We ran DFT (PBEsol) on Ta3NbNi8 (P3m1) (+1.5% shear strain between [0001] and [1-100]) and found that its calculated band gap is 0.0 eV.
When fluorite plumbous fluoride (at a pressure of 2.5 GPa) is calculated with GLLB-SC (remark: doubtful), the hole mass (harmonic mean over directions) is 4.816 m_e.